First-principles data

compound; space group; system; functional; remark; result
polar orthorhombic (Pca21) HfO2; -; (101) film at +2% biaxial strain, uniform polarization reversal with the polar and spacer layers swapping roles; r2SCAN+rVV10; -; "mean anion shift relative to the cation sublattice 0.535 Å; anion effective charge Z_eff averaged over its displacement -1.92 e"
indium zinc oxide (amorphous, 1 In per 3 Zn); -; "O atom (of a hydroxyl; neighbours Zn at 2.12 Å (which has 5 O), Zn at 2.14 Å (4 O), In at 2.25 Å (5 O); H at 0.972 Å; 0.97 Å from the defect) at an O vacancy holding two H (charge +2; as one H on metal and a hydroxyl; the missing O was bonded to 1 In and 3 Zn; nearest metals Zn at 2.0 Å, Zn at 2.3 Å, Zn at 2.4 Å, In at 2.4 Å and Zn at 3.2 Å)"; HSE06 ΔSCF on r2SCAN geometries; "a learned potential made the glass; without the cell's charged background, about 0.2 eV higher per unit of positive charge"; O 1s core-level binding energy shift relative to the O average in the defect-free film 1.60 eV
a-InGaZnO4 (cooling rate 270 K/ps); -; "O atom (neighbours Ga at 1.87 Å (which has 4 O), Zn at 1.94 Å (3 O), In at 2.11 Å (4 O); 2.48 Å from the defect) at an O vacancy holding one H (charge 0; as H on metal; the missing O was bonded to 2 In and 2 Zn; nearest metals Zn at 1.7 Å, Zn at 1.7 Å, In at 2.7 Å, Ga at 3.0 Å and In at 3.2 Å)"; LAK on r2SCAN geometries; "not checked against measurements; a learned potential made the glass; the structure isn't a minimum in HSE06; it may ionize in a larger cell; this form is never the stable one in HSE06"; "isotropic hyperfine interaction constant of the ¹⁷O nucleus -52.1 MHz; ¹⁷O hyperfine principal value (smallest in magnitude) -40.4 MHz; principal ¹⁷O HFCC (middle in magnitude) -40.6 MHz; ¹⁷O hyperfine tensor eigenvalue of greatest magnitude -75.4 MHz"
orthorhombic Ca2MgPd2 intermetallic; No. 71; monocrystalline with (101) top facet, current flow along [11-1], zero surface specularity; r2SCAN + a Boltzmann size-effect model; "not checked against measurements; its bulk resistivity comes from a calculation that missed its lab check"; "line resistivity at 295 K (5 nm CD, aspect ratio 1) 42.4 μΩ cm; line resistivity at 295 K (10 nm CD, aspect ratio 1) 25.1 μΩ cm; line resistivity at 295 K (20 nm CD, aspect ratio 1) 16.3 μΩ cm"
gas-phase negative ion formation via e⁻ + AsH2Br → AsHBr⁻ + H; -; -; PBE0-D3(BJ)//ωB97X-D3(BJ); not checked against measurements; thermodynamic threshold (T = 0 K) 1.31 eV
O-deficient La-doped monoclinic ZrO2 (P21/c), 6.25% of cations replaced by La, 1.56% of O sites vacant to balance the dopant and 3.12% more vacant and uncompensated; -; zero stress, one Zr30La2O61 special quasirandom structure (SQS); r2SCAN+rVV10; -; "mean atomic charge of La from Bader analysis 2.04 e; mean atomic charge of Zr from Bader analysis 2.60 e; mean atomic charge of O from Bader analysis -1.35 e"
the reaction Al(C2H5)3Cl* + ScCl2* → Al(C2H5)2Cl* + Sc(C2H5)Cl2* on Al/Sc-terminated Al3Sc(111); -; -; optB88-vdW//rev-vdW-DF2; this method puts whole depositions too far uphill; Δ_rE for separately adsorbed species -0.76 eV
the aqueous cleavage of the Si-O bond of Si(CH3)2(OH)-OH (a cluster model of a low-k organosilicate) by HF; -; 3 further explicit waters, etchant at 1 mol/L, associative path; ωB97M-V/SMD//B3LYP-D4; this method missed its lab check; "electronic energy ΔE of the prereaction complex referenced to the free reactants -31.5 kJ mol⁻¹; electronic energy of the first transition state (Si–F bond formation with 3 hydrogen transfers) with respect to the isolated reactants 33.7 kJ mol⁻¹; electronic energy of the intermediate adduct with respect to the isolated reactants 18.4 kJ mol⁻¹; relative electronic energy of TS2 (Si–O scission with 2 H transfers, separated reactants = 0) 26.5 kJ mol⁻¹; electronic energy ΔE of the product complex referenced to the free reactants -57.3 kJ mol⁻¹"